When the (11-20) surface plane of trigonal AsIn4PSb2 (#156) (film thickness 11.0 Å) is calculated with optB88-vdW, the calculated bandgap is 0.61 eV.

We ran HSE06 on trigonal C6Si4TaTi (#156) and found that its density of states N(E) averaged over approximately EF ± 0.4 eV is 0.138 states/eV per atom.